Computed values

We ran CCSD(T)//PBE0-D3(BJ) on the gas-phase reaction Y(iBu)3 → YH(iBu)2 + Me2C=CH2 (remark: not checked against measurements; the saddle lies below the separated products) and found that its activation enthalpy at 298 K (one step) is 64.3 kJ/mol.